DFT results

Within PBEsol, a film with its surfaces parallel to the (100) planes of ZrYAs (about 8 Å thick (on the ordered crystal's own axes)) is found to have a work function of 3.57 eV.

Within r2SCAN+D3(BJ), the (10-10) surface of Mg2LaAu4Zn (R-3m) (5.2 Å film) is found to have a work function of 3.65 eV.

the (100) Zn2AuBaSi surface (I4mm, No. 107) (8.8 Å film) was studied in PBEsol, where its work function equals 3.47 eV.

Within HSE06, the (11-20) GaPt6Ba2As surface (R-3m, No. 166) (10.0 Å film) is found to have a work function of 4.19 eV.